{"formula": "amorphous oxide of Ga and Zn in the atomic ratio 1:1", "case": "Zn atom (neighbours O at 1.88, 1.94 and 1.95 Å; nearest metal Zn at 2.82 Å; 2.14 Å from the defect) at an O vacancy (charge +1; the missing O was bonded to 4 Zn; nearest metals Zn at 1.9 Å, Zn at 1.9 Å, Zn at 2.1 Å, Zn at 2.8 Å and Ga at 3.3 Å)", "xc": "HSE06 on r2SCAN geometries", "remark": "a learned potential made the glass; this form is never the stable one in HSE06", "s-orbital spin population in the atom's PAW sphere [electrons]": 0.005, "p-electron spin moment of the atom within its PAW sphere [electrons]": 0.006, "d-orbital spin population in the atom's PAW sphere [electrons]": 0.009}
{"formula": "Y3Al5O12 garnet", "case": "chlorine interstitial (Cl_i)", "xc": "DD-RSH-CAM", "remark": "the guest may have taken a host atom's site", "shortest Cl–Al bond length, q = +2 [Å]": 2.30, "shortest Cl–Al bond length, q = -1 [Å]": 2.22}
{"formula": "hydroxylated low-cristobalite SiO2(101) with 4.9 non-geminal silanols per nm²", "case": "etch step (*O)2(*S)SiF + HF(g) → (*O)(*S)SiF2 + *OH (HF breaking the Si-O back bond; S in place of one of the site's O neighbours), surface area of 1.63 nm² per cell", "xc": "r2SCAN+rVV10", "zero-point energy correction to the activation barrier, relative to the adsorbed state [eV]": -0.08, "ΔZPE‡ (separated reactants → TS) [eV]": 0.00, "ZPE correction to the adsorption energy before reaction [eV]": 0.08, "zero-point correction to ΔE_r, infinitely separated reactants to product [eV]": 0.09}
{"formula": "bare bixbyite In2O3(111)", "case": "reaction InCl3* + PEt3(g) → InCl3(PEt3)* at a top In atom (originally bonded to 5 O), 1.78 nm² cell", "xc": "rev-vdW-DF2//r2SCAN+rVV10", "remark": "not checked against measurements; a state may be metastable; the last uptake includes an O atom's return to its site", "reaction energy of the ligand uptake step [eV]": -1.43}